Computed values

## the reaction Ir(acac)3* + O* → Ir(CH3C(O)CC(CH3)O)(acac)2* + OH* on Ir(111), acac: acetylacetonate
harmonic transition-state theory on r²SCAN+rVV10//rev-vdW-DF2 results
remark: the same calculation in rev-vdW-DF2 missed its lab check on barriers; the barrier may be far too high, as the path may not begin at the reactant's lowest pose
log10 of the forward rate constant in s⁻¹ (200 °C, per site at unit coverages): -2.2
log10 of the forward rate constant in s⁻¹ (300 °C, per site at unit coverages): 0.6
log10 of the forward rate constant in s⁻¹ (400 °C, per site at unit coverages): 2.6
log10 of the backward rate constant in s⁻¹ (300 °C, per site at unit coverages): -7.0

## dissociation of adsorbed SiH into adsorbed H and Si on W(110)
harmonic transition-state theory on rev-vdW-DF2 results
remark: this method missed its lab check on barriers; the saddle is mainly another motion than the bond's breaking
log10 of the forward rate constant in s⁻¹ (200 °C): 10.2
log10 of the forward rate constant in s⁻¹ (300 °C): 10.7
log10 of the forward rate constant in s⁻¹ (400 °C): 11.1
log10 of the backward rate constant in s⁻¹ (300 °C, per site at unit coverages): 7.7

## the reaction Mo(NH3)(CO)4* → Mo(NH3)(CO)3* + CO* on Mo/N-terminated β-Mo2N(001)
harmonic transition-state theory on RPBE//rev-vdW-DF2 results
remark: only an estimate, as no saddle converged
log10 of the forward rate constant in s⁻¹ (200 °C): 8.8
log10 of the forward rate constant in s⁻¹ (300 °C): 9.3
log10 of the forward rate constant in s⁻¹ (400 °C): 9.7
log10 of the backward rate constant in s⁻¹ (300 °C, per site at unit coverages): 11.1

## reaction dmpd* + O* → CH3C(CH)CHC(CH2)CH3* + OH* on Ru(10-15), dmpd: 2,4-dimethylpentadienyl
harmonic transition-state theory on rev-vdW-DF2 results
remark: this method missed its lab check on barriers
log10 of the forward rate constant in s⁻¹ (200 °C, per site at unit coverages): -5.7
log10 of the forward rate constant in s⁻¹ (300 °C, per site at unit coverages): -2.3
log10 of the forward rate constant in s⁻¹ (400 °C, per site at unit coverages): 0.0
log10 of the backward rate constant in s⁻¹ (300 °C, per site at unit coverages): 2.8